Simulation summary

With LAK on r2SCAN geometries, we obtain for a Ga atom (bonded to 4 O; 3.86 Å from the defect) at an O vacancy holding two H (charge +2; as one H on metal and a hydroxyl; the missing O was bonded to 3 In and 1 Zn; nearest metals In at 1.8 Å, Zn at 2.0 Å, In at 2.4 Å, In at 2.6 Å and Ga at 3.5 Å) in amorphous-phase InGaZnO4 (remark: such values missed their lab check; a learned potential made the glass; includes a lasting rearrangement of the glass) a quadrupole coupling C_Q of ⁷¹Ga of 9.9 MHz.